Computed values

[HSE06@PBE] Pb7S6Se (space group C2/m), (110) surface, 8.3 Å film: calculated smallest direct gap = 1.842 eV